Calculated properties

| formula | system | method | remark | core-level In 3d binding-energy shift (relative to its element's mean in the defect-free film) [eV] |
|---|---|---|---|---|
| amorphous In₂O₃ (a-In₂O₃) | In atom (with a share of the trapped electrons; neighbours O at 2.15, 2.17 and 2.31 Å; nearest metal In at 2.99 Å; 1.66 Å from the defect) at an O vacancy with one H 2.5 Å away (charge -1; as H on metal; the missing O was bonded to 3 In; the metals nearest to the vacant site are In at 1.7 Å, In at 2.0 Å, In at 2.5 Å, In at 3.3 Å and In at 4.0 Å) | HSE06 ΔSCF on r2SCAN geometries | not checked against measurements; a learned potential made the glass; it may ionize in a larger cell; metals trap two of the electrons, and in HSE06 such forms are almost never as stable as charge +1; without the cell's charged background, about 0.2 eV higher per unit of positive charge | -0.36 |
| amorphous multicomponent oxide with In, Ga and Zn cations in a mole ratio of 2:1:3 | In atom (with a share of the trapped electrons; neighbours O at 2.13, 2.19, 2.23 and 2.29 Å; nearest metal In at 3.00 Å; 3.57 Å from the defect) at interstitial H (charge -1; as a hydroxyl; nearest metals Zn at 2.3 Å, Zn at 2.4 Å, Ga at 2.7 Å, Zn at 2.9 Å and Ga at 3.0 Å) | LAK ΔSCF on r2SCAN geometries | not checked against measurements; a learned potential made the glass; it may ionize in a larger cell; metals trap two of the electrons, and in HSE06 such forms are almost never as stable as charge +1; without the cell's charged background, about 0.2 eV higher per unit of positive charge | -0.63 |